Simulation summary

When Ga5CoY (P4/mmm, No. 123) is calculated with PET-OMat-S (machine-learned potential), the E_form is -0.45 eV atom⁻¹.